DFT results

| Compound | Symmetry | Functional | Result |
|---|---|---|---|
| In1 Nb8 | I4/mmm | r²SCAN | interband ε2 (3 eV) 17; interband ε2 (5 eV) 16 |
| C$_{12}$H$_{16}$MgO$_{8}$ | P2$_{1}$/c | r2SCAN+rVV10 | energy above hull 192 meV/atom; cohesive energy 4.78 eV/atom; density 1.61 g/cm³ |
| C$_{21}$H$_{15}$NS$_{2}$ | P$\bar{1}$ | r2SCAN+rVV10 | electron density of states mass 6.4 m_e; effective density of conduction states at 300 K 4.1e+20 per cm³; distance to the next conduction band 0.07 eV; hole mass 3.1 m_e; hole density of states mass 3.1 m_e; effective density of valence states at 300 K 1.4e+20 per cm³ |
| Cl6 Zn1 Zr1 | P$\bar{3}$1c | r2SCAN+rVV10 shifted to the HSE06 gap | refractive index at long wavelengths 1.91; electronic permittivity 3.64; refractive index at 589 nm 1.96; birefringence at long wavelengths 0.043; birefringence at 589 nm 0.050; Abbe number 25 |